First-principles data

With GFN1-xTB (tight binding), we obtain for GeSi3 [P3m1] a lowest optical phonon frequency at Γ (imaginary shown as negative) of 76.71 1/cm. Calculations on KRuHf2O6 [C2/m] with MACE-MPA-0 (machine-learned potential) yield a lowest optical phonon frequency at Γ (imaginary shown as negative) of -83.76 1/cm. Calculations on Hg7S4Se3 [R3m] with PET-MAD-S 1.6+D3(BJ) (machine-learned potential) yield a lowest optical phonon frequency at Γ (imaginary shown as negative) of 13.02 1/cm. Calculations on CaFeH3 [Pm-3m] with PBEsol yield a lowest optical phonon frequency at Γ (imaginary shown as negative) of 219.2 1/cm. With PET-OMat-S (machine-learned potential), we obtain for CoPt3GeSi3 [Pm] a lowest optical phonon frequency at Γ (imaginary shown as negative) of 45.30 1/cm. Calculations on GaAlAs2 [P3m1] with GFN1-xTB (tight binding) yield a lowest optical phonon frequency at Γ (imaginary shown as negative) of 43.43 1/cm. Calculations on WMo [Cmmm] (+0.5% uniaxial strain along [001]) with MACE-MPA-0 (machine-learned potential) yield a lowest optical phonon frequency at Γ (imaginary shown as negative) of 153.1 1/cm. With GFN1-xTB (tight binding), we obtain for Si3C [P-4m2] (+2.4% biaxial strain in the (001) plane) a lowest optical phonon frequency at Γ (imaginary shown as negative) of 180.9 1/cm. With PBE, we obtain for ordered Ba0.5Sr0.5TiO3 [Pmm2] a lowest optical phonon frequency at Γ (imaginary shown as negative) of -97.76 1/cm. Calculations on ordered WSe0.5Te1.5 [P3m1] (pressurized to 1.5 GPa) with PBE+D3(BJ) yield a lowest optical phonon frequency at Γ (imaginary shown as negative) of 31.93 1/cm. With PET-OMAD-S (machine-learned potential), we obtain for In2GaPSb2 [I-4m2] (-1% uniaxial strain along [001]) a lowest optical phonon frequency at Γ (imaginary shown as negative) of 45.27 1/cm. Calculations on Co5Ni2Cu [P3m1] with PET-OMat-S (machine-learned potential) yield a lowest optical phonon frequency at Γ (imaginary shown as negative) of 52.82 1/cm. With GFN1-xTB (tight binding), we obtain for 2H-tungsten diselenide [P63/mmc] (+1% biaxial strain parallel to (0001)) a lowest optical phonon frequency at Γ (imaginary shown as negative) of 21.35 1/cm. Calculations on LiH2OCl [Cmcm] with r2SCAN yield a lowest optical phonon frequency at Γ (imaginary shown as negative) of 95.22 1/cm. Calculations on In3AlNAs3 [P3m1] with PET-MAD-S 1.6 (machine-learned potential) yield a lowest optical phonon frequency at Γ (imaginary shown as negative) of 37.19 1/cm. Calculations on AgIn5Se8 [F-43m] with PET-OMAD-S (machine-learned potential) yield a lowest optical phonon frequency at Γ (imaginary shown as negative) of -44.08 1/cm. With PBE, we obtain for Na2AlBZrO6 [R3m] a lowest optical phonon frequency at Γ (imaginary shown as negative) of -182.7 1/cm, a mean high-frequency relative permittivity of 3.237, a n∞ (orientational average) of 1.799 and a signed birefringence (nε − nω) of -0.112. Calculations on CuZnO2 [P3m1] with MACE-MPA-0 (machine-learned potential) yield a lowest optical phonon frequency at Γ (imaginary shown as negative) of 67.97 1/cm. Calculations on ordered Mg0.75Zn0.25O [Pm-3m] (pressurized to 20 GPa) with PBEsol yield a lowest optical phonon frequency at Γ (imaginary shown as negative) of 196.7 1/cm and a mean high-frequency relative permittivity of 3.543. Calculations on ordered Hf0.5Zr0.5N [P4/mmm] (-1% strain applied along the [100] axis) with PBEsol yield a lowest optical phonon frequency at Γ (imaginary shown as negative) of 177.6 1/cm. Calculations on Mo6PtSi [Pm-3] with PET-OMAD-S (machine-learned potential) yield a lowest optical phonon frequency at Γ (imaginary shown as negative) of 119.6 1/cm. With PBEsol, we obtain for YScIn2N4 [Pmmm] (+3% strain applied along the [001] axis) a lowest optical phonon frequency at Γ (imaginary shown as negative) of 95.47 1/cm. With r2SCAN, we obtain for zinc-blende aluminum phosphide [F-43m] (+1.6% strain applied along the [110] axis) a lowest optical phonon frequency at Γ (imaginary shown as negative) of 432.5 1/cm, a mean high-frequency relative permittivity of 7.340 and a n∞ (orientational average) of 2.709. In the lab, unstrained AlP (F-43m) shows an electronic permittivity of 7.54. In the lab, unstrained AlP (zincblende, F-43m) shows a refractive index of 3 (298 K). With PBEsol, we obtain for tetragonal lead titanate (+2% biaxial strain parallel to (001)) (remark: doubtful) a lowest optical phonon frequency at Γ (imaginary shown as negative) of 27.07 1/cm. With PBE+D3(BJ), we obtain for arsenic triselenide [C2/m] (-2% biaxial strain parallel to (100)) a lowest optical phonon frequency at Γ (imaginary shown as negative) of 57.02 1/cm. Calculations on CaMg2As2 [P-3m1] (+1.6% biaxial strain parallel to (0001)) with r2SCAN yield a lowest optical phonon frequency at Γ (imaginary shown as negative) of 111.8 1/cm. Calculations on FeSi-type osmium monosilicide with PBEsol yield a lowest optical phonon frequency at Γ (imaginary shown as negative) of 119.0 1/cm. With bond-order (force field), we obtain for wurtzite gallium arsenide (uniaxially strained by -2.25% along [11-20], zero transverse strain) a lowest optical phonon frequency at Γ (imaginary shown as negative) of 92.23 1/cm. Calculations on niobium nitride [P63/mmc] (fixed HfN cell) with PBEsol yield a lowest optical phonon frequency at Γ (imaginary shown as negative) of 115.5 1/cm. With PET-OMAD-S+D3(BJ) (machine-learned potential), we obtain for Ga2PBr [R3m] a lowest optical phonon frequency at Γ (imaginary shown as negative) of 41.61 1/cm. With SevenNet-0 (machine-learned potential), we obtain for ScGaZnO4 [Imma] a lowest optical phonon frequency at Γ (imaginary shown as negative) of 106.1 1/cm. With PBE, we obtain for ordered Hf0.5Zr0.5O2 [P-4m2] a lowest optical phonon frequency at Γ (imaginary shown as negative) of 54.34 1/cm, a mean high-frequency relative permittivity of 5.256, a n∞ (orientational average) of 2.293 and a signed birefringence (nε − nω) of -0.139.